Within r2SCAN, an O atom (bonded to 2 In, 1 Ga and 1 Zn; 3.24 Å from the defect) at an O vacancy holding one H (charge +1; as H on metal; the missing O was bonded to 2 Ga and 1 Zn; nearest metals Zn at 2.2 Å, Ga at 2.2 Å, Ga at 2.4 Å, Zn at 2.8 Å and Ga at 3.2 Å) in amorphous InGaZnO4 (remark: such values missed their lab check; a learned potential made the glass) is found to have a C_Q (e²qQ/h) of ¹⁷O of -3.17 MHz and a quadrupolar asymmetry of 0.49.